At the DFT (LDA) level, SrTl2AsP (space group P1) (remark: doubtful: it includes the strain energy of another functional's geometry) shows an enthalpy of mixing ΔH_mix from the R3̄m end members SrTl₂As₂ and SrTl₂P₂ of 1.646 meV per atom.